slip-type basal fault I2 on (0001) in a random hcp Ru0.833Ta0.167 alloy, before any segregation | DFT-r2SCAN (remark: this method missed its lab check) | stacking fault energy 358 mJ/m²